Simulation summary

[PW91] GeSSe, free-standing 2D crystal (remark: doubtful): IP = 5.7 eV
[revPBE] Bi2Te3, sheet: IP = 5.4 eV